Compound & Symmetry & System & Functional & Remark & Result & measured \\
\hline
La4InTe3 & I4/mmm & Pb substituting for In, 1 in 4 & r2SCAN+SOC & - & density of states within about 0.4 eV of the Fermi level 0.465 states/eV per atom & - \\
NiPtTiZn & I-4m2 & Hf(Ti) center, 1 in every 8 substituted & GGA-PBEsol & - & density of states within about 0.4 eV of the Fermi level 0.645 states/eV per atom & - \\
Ta2Ru3In & P4/mmm & neutral In vacancy, 24-atom cell & HSE & - & density of states within about 0.4 eV of the Fermi level 0.479 states/eV per atom & - \\
AsIn2P & P3m1 & Sb(P) center (site 3 of 4), 1 in every 12 substituted & r²SCAN & - & substitution energy 0.44 eV & - \\
Cd3Mg2Se2Te3 (010) surface & Cm & 8.9 Å thick layer & PET-MAD-S 1.6 (machine-learned potential) & - & surface energy 0.35 J/m2 & - \\
Nb4Ru & C2/m & - & r²SCAN & - & volume 17.0 Å³/atom & - \\
CuSr2 & I4/mmm & - & PET-OMAD-S (machine-learned potential) & - & lowest optical phonon at the zone centre (negative if imaginary) 59.23 cm⁻¹ & - \\
Ba6S5Te & C2/m & V(Ba)^× center (site 2 of 2), 36-site supercell & GGA-PBEsol & doubtful: the moment doesn't fit the electron count, so bands are partly filled on this k-mesh & net spin moment of the cell 1.707 μB; largest spin moment on one atom 0.378 μB & - \\
TaNb4W5 & P4/mmm & neutral W vacancy (site 2 of 3), 40-atom cell & r²SCAN & - & density of states within about 0.4 eV of the Fermi level 0.752 states/eV per atom & - \\
Sc5Al3N8 & R-3m & As substituting for N (site 3 of 4), 12.5% As & AM05 & - & calculated gap between filled and empty levels 0.000 eV & - \\
AgCd & Pm-3m & - & r2SCAN+rVV10 & - & calculated band gap 0.00 eV & band gap 0 eV (metallic, no gap) \\
HfN3NbTi & P3m1 & - & HSE & - & calculated band gap 0.00 eV & - \\